Computed values

Formula  Space group  System  Functional  Remark  Result
Mn-Rh-Pt compound MnRhPt6  No. 139  Ag substitutional on Rh, 1 out of 4  PBEsol+DMFT  -  largest lasting moment of a d shell in the paramagnet 4.008 μB; largest instantaneous moment of a d shell 4.101 μB
Mg-Rh-Ga compound Mg5Rh4Ga2  No. 2  (001) surface plane, d_slab = 14.9 Å  optB86b-vdW  -  work function 4.51 eV
yttrium palladium selenide (Y2PdSe)  No. 166  Cl substitutional on Se, 1 out of 7  HSE06  doubtful: it includes the strain energy of another functional's geometry  substitution energy 0.57 eV
ScNb2Al  P4/mmm  Ti substituting for Sc, 1 in 8  r2SCAN+D3(BJ)  -  density of states within about 0.4 eV of the Fermi level 0.802 states/eV per atom
Be2Zn3SSe4  No. 8  (010) surface plane, d_slab = 3.8 Å  WC  -  calculated band gap 3.29 eV
titanium carbide (Ti6C5)  No. 12  -  r2SCAN  -  volume 11.1 Å³ per atom
ordered Mg0.25Cd0.625Hg0.125Te  No. 8  neutral antisite Hg on the Te sublattice (site 1 of 6), calculated in a cell of 32 atoms  r2SCAN  -  mean outward shift of the defect site's first shell of neighbours -0.069 Å; largest shift of a host atom 1.206 Å
lanthanum nickel copper silicide (LaNiCuSi2)  No. 119  -  AM05  -  density of states within about 0.2 eV of the Fermi level 0.446 states/eV per atom
WMoSTe3  P21/m  -  HSEsol  -  onset of strong absorption (10 per μm) 1.667 eV; reflectance at 589 nm 42.61 %; refractive index at 589 nm 4.547; extinction coefficient at 589 nm 0.959; refractive index at 193 nm 1.476; extinction coefficient at 193 nm 2.172
La2Sc2Sb2P  I4/mmm  -  r2SCAN+SOC  -  density of states within about 0.2 eV of the Fermi level 0.844 states/eV per atom
magnesium gold arsenide (Mg4Au3As)  No. 166  -  HSE12s  -  density of states within about 0.4 eV of the Fermi level 0.246 states/eV per atom
WCr  P4/nmm  (001) surface, 6.0 Å film  r2SCAN+rVV10  -  density of states within about 0.2 eV of the Fermi level 1.141 states/eV per atom